| formula | system | functional | remark | lg(r_net / s⁻¹) per site, competing pathways excluded, T = 150 °C | lg(r_net / s⁻¹) per site, competing pathways excluded, T = 250 °C | lg(r_net / s⁻¹) per site, competing pathways excluded, T = 350 °C |
|---|---|---|---|---|---|---|
| hydroxylated (-111) surface of monoclinic HfO2 with terminal and bridging OH coverages of 2.3 and 2.3 nm⁻², respectively | reaction O-H* + HfCl4 → O-HfCl3* + HCl at a full inhibitor layer of (dimethylamino)trimethylsilane (bound by SiMe3(NMe2) + H* → SiC3H9* + C2H7N; 3.1 per nm²), 1.31 nm² cell, gas at 10 Pa | transition-state theory on ωB97M-V//r2SCAN+rVV10 | not checked against measurements; a higher saddle may lie on the way; an unconfirmed saddle; other bonds change too; with estimated vibrations | -30.8 | -25.2 | -21.4 |